First-principles data

With r²SCAN, we obtain for Hf₄SiC₂Sb (P6̄m2, hexagonal) a heat of formation of -0.82 eV/atom.
With r²SCAN, we obtain for Al₂Ir₂La (I4/mmm, tetragonal) a density of states at the Fermi level with spin-orbit coupling of 0.54 per eV per atom and a cohesion energy calculated with SO coupling of 5.67 eV/atom.
Calculations on PtIrCa₄ (C2/c, monoclinic) with r²SCAN yield a density of states at the Fermi energy of 0.41 per eV per atom.
Calculations on Pt₃Gd₇ (P6₃mc, hexagonal) with r²SCAN yield an absolute local spin moment on Gd including SOC of 7.24 μB and a net spin moment with SOC of 54.68 μB per formula unit.
Calculations on Nb₄GaTe₄Se₄ (F4̄3m, cubic) with r2SCAN+rVV10 shifted to the HSE06 gap yield a long-wavelength refractive index of 3.64, an ε∞ of 13.3, an index of refraction at 589 nm of 3.23, a direct absorption onset at α = 1 μm⁻¹ of 1.14 eV, a calculated absorption onset energy minus bandgap of 0.36 eV and a direct absorption onset at α = 10 μm⁻¹ of 1.27 eV.
With r²SCAN, we obtain for ScAuO₃ (Cmmm, orthorhombic) an incompressibility of 159 GPa.
Calculations on V₅Cs₃O₁₄ (P31m, trigonal) with HSE06 yield a calculated bandgap energy of 3.46 eV.
With r2SCAN+rVV10, we obtain for Ba₆Sb₂PI₃ (C2/m, monoclinic) a Ba–P nearest-neighbor distance of 3.22 angstrom, a Ba–Sb nearest-neighbor distance of 3.40 angstrom and a Ba–I nearest-neighbor distance of 3.66 angstrom.
With r2SCAN+U, we obtain for PtFeLiO₄ (Imma, orthorhombic) an electron band mass of 2.50 m0.
Calculations on Zr₃Hf₄ScN₈ (R3̄m, rhombohedral) with r²SCAN yield a principal EFG component Vzz at the Sc site of -0.33 ×10²¹ V/m², a Sc quadrupolar asymmetry parameter ηQ of 0.00, an absolute value of eQV_zz/h at the scandium nucleus of 1.77 MHz, a highest Sc NQR frequency of 0.379 MHz, a principal EFG component Vzz at the Zr site of 0.57 ×10²¹ V/m² and a Zr quadrupolar asymmetry parameter ηQ of 0.94.
Calculations on UPa₂Li₃Se₆ (C2/m, monoclinic) with HSE06 yield a calculated bandgap energy of 0.33 eV.
Calculations on Al₃Ni₂Sc (P6/mmm, hexagonal) with r²SCAN yield a mean Bader basin volume V_Bader of Sc of 11.7 Å^3, a mean Bader basin volume V_Bader of Ni of 24.2 Å^3 and a mean Bader basin volume V_Bader of Al of 9.5 Å^3.
Calculations on CaYb(CN2)Cl2 (Cm) with r2SCAN shifted to the HSE06 gap yield a long-wavelength refractive index of 1.88, an ε∞ of 3.53, an index of refraction at 589 nm of 1.95, a zero-frequency electronic birefringence Δn(0) of 0.241, a birefringence Δn at 589 nm of 0.261 and a reciprocal dispersive power of 15.
Calculations on CrNiMg₃₀O₃₂ (P4/mmm, tetragonal) with r2SCAN+U yield a mh* (∥ c) of 13 m0.
Calculations on In₃Tl₂At₅ (C2/m, monoclinic) with r2SCAN+rVV10 yield an In–At nearest-neighbor distance of 3.48 angstrom and a Tl–At nearest-neighbor distance of 3.52 angstrom.
With r2SCAN + SOC, we obtain for Mg3WO6 (R-3) a hole-band spin splitting of 0.00 meV, a valence-band linear Rashba/Dresselhaus spin-splitting coefficient of 0.00 eV Å, a spin splitting ΔCB of 0.00 meV and a spin-splitting coefficient α for conduction electrons of 0.00 eV Å.
With HSE06, we obtain for CdYRbCl₆ (P3̄1c, trigonal) a calculated bandgap energy of 5.72 eV.
Calculations on IrRhSr₂Si₂ (P4̄m2, tetragonal) with r2SCAN+rVV10 yield a mean Bader basin volume V_Bader of Sr of 25.3 Å^3, a mean Bader basin volume V_Bader of Rh of 19.3 Å^3, a mean Bader basin volume V_Bader of Ir of 23.5 Å^3 and a mean Bader basin volume V_Bader of Si of 26.0 Å^3.
Calculations on C₈H₇KO₂S (P2₁/c, monoclinic) with r2SCAN+rVV10 yield an elastic stiffness constant C44 of 7.4 GPa, an elastic stiffness constant C55 of 9.6 GPa, an elastic stiffness constant C66 of 3.6 GPa, an elastic stiffness constant C15 of -2.9 GPa, an elastic stiffness constant C25 of -0.4 GPa and an elastic stiffness constant C35 of -0.7 GPa.
Calculations on Ra2AsCl (R-3m) with r2SCAN+rVV10 yield an electron band mass of 0.47 m0.
With r2SCAN+U, we obtain for CaTaWO6 (P42nm) an absolute local spin moment on W including SOC of 0.42 μB and a net spin moment with SOC of 0.98 μB per formula unit.
With r²SCAN, we obtain for Sc4P2SeS (I-4m2) a principal EFG component Vzz at the Se site of 3.05 ×10²¹ V/m², a Se quadrupolar asymmetry parameter ηQ of 0.00, a principal EFG component Vzz at the S site of 0.86 ×10²¹ V/m², a S quadrupolar asymmetry parameter ηQ of 0.00, an absolute value of eQV_zz/h at the sulfur nucleus of 1.45 MHz and a highest S NQR frequency of 0.725 MHz.
Calculations on C₂₆H₁₈N₄ (P1̄, triclinic) with r2SCAN+rVV10 yield a heat of formation of 0.05 eV/atom.
With r2SCAN+rVV10, we obtain for La₄AsP₂O (Cmcm, orthorhombic) a product of resistivity and electron mean free path along the least favourable axis of 174 ×10⁻¹⁶ Ω m².
With r2SCAN+U, we obtain for MnMg₁₄CaO₁₆ (P4/mmm, tetragonal) a mean net atomic charge of Ca from Bader analysis of 1.47 e, a mean net atomic charge of Mg from Bader analysis of 1.74 e, a mean net atomic charge of Mn from Bader analysis of 1.46 e and a mean net atomic charge of O from Bader analysis of -1.71 e.
Calculations on La2Zn (Pnma) with r²SCAN yield an unscreened Drude plasma energy of 1.78 eV, a lowest bare plasma energy over all polarisations of 1.73 eV, a lowest plasmon energy of 11.40 eV, a −Re(ε)/Im(ε) at a wavelength of 633 nm of 0.38, a percentage of solar radiation absorbed by an opaque slab of 33 % and a visible light transmittance of a 10 nm film of 19 %.
With r2SCAN+rVV10 shifted to the HSE06 gap, we obtain for AlAgCl₅ (C2/c, monoclinic) a refractive index at 589 nm at 23° to the c axis of 1.45, a refractive index at 589 nm in a direction 44° from the a axis of 2.14 and a RI at 589 nm (along b) of 2.33.
With r2SCAN+rVV10, we obtain for Gd₂BaTe₄ (Pnma, orthorhombic) a calculated smallest direct gap of 1.11 eV and a calculated band gap with SOC of 0.92 eV.
With r²SCAN, we obtain for IrCoTiZr (F4̄3m, cubic) an incompressibility of 181 GPa.
Calculations on AgPd₄Ba₂Ge₃ (P4̄m2, tetragonal) with r²SCAN yield a Ba 5d partial density of states at the Fermi level per eV per Ba atom of 0.49, a Pd 4d partial density of states at the Fermi level per eV per Pd atom of 0.27, an Ag 4d partial density of states at the Fermi level per eV per Ag atom of 0.058, a Ge 4s partial density of states at the Fermi level per eV per Ge atom of 0.043 and a Ge 4p partial density of states at the Fermi level per eV per Ge atom of 0.72.
Calculations on TaNa₂PN₄ (I4̄, tetragonal) with r²SCAN yield a N quadrupolar asymmetry parameter ηQ of 0.31, an absolute value of eQV_zz/h at the nitrogen nucleus of 1.48 MHz and a highest N NQR frequency of 1.23 MHz.
Calculations on SnNi₂Te (P6̄m2, hexagonal) with r²SCAN yield a mean interband ε″ (800–2500 nm) of 31.